* AgSnBi [F-43m]: r2SCAN meta-GGA calculated bandgap 0.00 eV
* La3NiGa5 [P-62m]: PET-OMat-S (machine-learned potential) bulk modulus B_0 62 GPa
* Ni4CuSn2Sb [I4/mmm]: DFT (PBEsol) ΔH_f 0.21 eV/atom
* Li7Cu [Cmmm], on the lattice of Ag7Cu: AM05 DOS within ~0.2 eV of E_F 0.419 states/eV per atom
* NbMo3Se7Te [P3m1]: HSE06+D3(BJ) calculated bandgap 0.00 eV
* Hf3FeRh2 [P4/mmm]: MACE-MPA-0 (machine-learned potential) second-order elastic constant C44 53.06 GPa, ν (Hill average) 0.366, v_L (polycrystal) 4.090 km/s, shear sound speed (polycrystalline) 1.882 km/s, Debye temperature from elastic wave velocities 246.7 K
* TaNb2WTe8 [P-6m2]: HSE06 hybrid DFT calculated bandgap 0.00 eV
* ScTe [P63/mmc], -0.75% biaxial strain in the (10-10) plane: r2SCAN meta-GGA calculated bandgap 0.00 eV
* Pt4AgPdPb2 [C2/m], on the lattice of Pt4AgPdGe2: DFT (PBEsol) calculated bandgap 0.00 eV
* Nb4W2RhCu [R-3m]: DFT (PBEsol) DOS within ~0.2 eV of E_F 0.889 states/eV per atom, VRH shear modulus G 71.07 GPa, E_Hill 193.1 GPa, second-order elastic constant C11 333.1 GPa, second-order elastic constant C12 181.0 GPa, second-order elastic constant C13 164.3 GPa
* Pb3Cd3SeTe5 [Cm]: MACE-MPA-0 (machine-learned potential) min. optical phonon freq. at Γ (imag. as negative) 22.61 cm-1
* Ag3AuSb4Te4 [P-1], P-1 order with 50% unlike pairs: DFT (PBEsol) DOS within ~0.4 eV of E_F 0.301 states/eV per atom, ΔE relative to the Cm configuration -0.904 meV per atom